Calculated properties

TbCo2B2 [I4/mmm] / r2SCAN (remark: not the ground state) / magnetic moment per atom 1.2 μB per atom
Se2 Te2 V1 W1 [P3m1, #156] / MS-PBEl / magnetic moment per atom 0.2 μB per atom
B2 Mn3 Pd1 [Fmm2, #42] / optB86b-vdW / magnetic moment per atom 1.1 μB per atom
orthorhombic copper metagermanate, uniaxial strain ∥ [010]: -1.5% / r2SCAN+D3(BJ) (remark: not the ground state) / magnetic moment per atom 0.2 μB per atom
iron digermanide [I4/mcm, #140], biaxially strained by +2.4% in the (110) plane / LAK / magnetic moment per atom 0.7 μB per atom
EuAgSF [P4/nmm] / PBEsol+U / magnetic moment per atom 1.8 μB per atom
Ni2As2O7 [C2/m], at 15 GPa / mBJ / magnetic moment per atom 0.4 μB per atom
D019 Mn3Ge, biaxially strained by +1.6% in the (0001) plane / PBEsol / magnetic moment per atom 1.1 μB per atom; vs experiment: unstrained Mn3Ge (D0_22, I4/mmm): saturation moment per atom 0.23 μB (298 K, composition Mn3.4Ge)
vanadium(IV) sulfide [R-3m, #166], (0001) biaxial strain, ε_∥ = +1.6%, ε_⊥ = 0 / LDA / magnetic moment per atom 0.0 μB per atom
Co1 Si1 Sn1 [F-43m, #216], constrained to the CoAlSi lattice / N12 / magnetic moment per atom 0.0 μB per atom
L21 TiFe2Al / r2SCAN / magnetic moment per atom 0.2 μB per atom; vs experiment: TiFe2Al (phase not stated): saturation moment per atom 0.0275 μB (4.2 K)
Cu1 Ni1 O2 [C2/m, #12], biaxially strained by -0.5% in the (001) plane / r2SCAN+SOC (remark: doubtful) / magnetic moment per atom 0.3 μB per atom